DFT results

* methylated a-SiO2 representing SiOCH, with surface densities of 2.8 nm⁻² for Si-CH3 and 1.4 nm⁻² for OH, reaction OH* + FC6H4NH2 → C6H5FN* + H2O, surface cell area 1.45 nm²: r2SCAN+rVV10 (remark: one patch of a glass that a learned potential made; the slab may have a lower form) dTS(H–O) of the bond formed in the reaction 1.21 Å, dTS(Si–N) of the bond formed in the reaction 1.85 Å, dTS(N–H) of the bond cleaved in the reaction 1.29 Å, dTS(Si–O) of the bond cleaved in the reaction 1.95 Å, lower bound on the imaginary frequency of the transition state 1105 cm^-1
* a-Al2O3 with an OH site density of 7.2 sites/nm², reaction aniline → NHPh* + H* (by N-H scission), surface cell area 1.11 nm²: r2SCAN+rVV10 (remark: one patch of a glass that a learned potential made; other bonds change too; the slab has a lower form) dTS(H–O) of the bond formed in the reaction 1.12 Å, dTS(N–Al) of the bond formed in the reaction 1.97 Å, dTS(N–H) of the bond cleaved in the reaction 1.44 Å, lower bound on the imaginary frequency of the transition state 598 cm^-1
* a-HfO2 with an OH site density of 6.7 sites/nm², reaction C6H11O* + H* → C6H12O at a full inhibitor layer of 3-hexyne (bound by hexyne + H* → C6H11*; 2.5 per nm²), surface cell area 1.19 nm²: r2SCAN+rVV10 (remark: one patch of a glass that a learned potential made) dTS(H–O) of the bond formed in the reaction 1.20 Å, dTS(O–H) of the bond cleaved in the reaction 1.23 Å, dTS(O–Hf) of the bond cleaved in the reaction 2.24 Å, lower bound on the imaginary frequency of the transition state 903 cm^-1, zero-point energy (ZPE) correction to the activation barrier -0.10 eV